Computed values

According to HSE06 on r2SCAN+rVV10 geometries, a free-standing Hf0.5Zr0.5O2 slab (parent phase: monoclinic P21/c, orientation: (101), cation layers: 5) (Hf and Zr in alternate planes, bare) (remark: not checked against measurements) has a surface energy (mean of both faces) of 1.59 J/m², an energy relative to the bulk monoclinic (P21/c) phase of 819.0 meV per cation and a magnitude of the difference between its faces' vacuum levels of 0.74 eV. At the one-shot HSE06 on r2SCAN+rVV10 orbitals and geometries level, a free-standing (-101) film of 8 cation layers cut from monoclinic (P21/c) HfO2 (at -1.5% biaxial strain, bare) (remark: not checked against measurements) shows a surface energy (mean of both faces, relative to the equally strained crystal) of 1.44 J/m², an energy relative to the bulk monoclinic (P21/c) phase without strain of 395.5 meV per cation and an energy of the equally strained crystal that it was cut from relative to the bulk monoclinic (P21/c) phase without strain of 16.3 meV per cation. At the LDA on r2SCAN+rVV10 geometries level, a free-standing (011) film of 12 cation layers cut from antipolar orthorhombic (Pbca) ZrO2 (indexed on a 10.1 × 5.3 × 5.1 Å cell, bare) (remark: not checked against measurements) shows a surface energy (mean of both faces) of 1.89 J/m², an energy relative to the bulk monoclinic (P21/c) phase of 389.0 meV per cation, an energy of the crystal that it was cut from relative to the bulk monoclinic (P21/c) phase of 26.4 meV per cation and a magnitude of the difference between its faces' vacuum levels of 0.01 eV.